β-SbO2 in C2/c, at T = 600 K by r2SCAN meta-GGA → median free path (heat carriers) 27 nm, median speed (heat carriers) 3.0 km/s, median lifetime (heat carriers) 8.6 ps